According to SCAN, ordered MgSe0.125Te0.875 [Pmm2] has a volume of 33 Å³ per atom. At the PET-MAD-S 1.6 (machine-learned potential) level, ordered Ir2Mg0.5Zn0.5Hf [I4/mmm] shows a formation energy of -0.8 eV per atom. According to SCAN+rVV10, monoclinic barium bismuth oxide [C2/m] has a calculated band gap of 0.4 eV. According to DFT (LDA), Cr3Fe [Pm-3n] (remark: doubtful; without LO-TO splitting) has a highest zone-center phonon of 313 cm⁻¹. According to r2SCAN+rVV10, CaSnCl4 [C2/m] ((100) plane strained biaxially by +2.4%) has a longest distance from Ca to its first shell of neighbours of 2.779 Å and a strain normal to the (100) plane of -3.017 %. At the MACE-MPA-0 (machine-learned potential) level, NbMo11 [Immm] (remark: without LO-TO splitting) shows a highest zone-center phonon of 250 cm⁻¹. According to MACE-MPA-0 (machine-learned potential), ordered Rb0.5K2Li0.5As [R-3m] has a bulk modulus of 15 GPa. According to MACE-MPA-0 (machine-learned potential), Rb5AuO2Se [P4/mmm] has a bulk modulus of 22 GPa.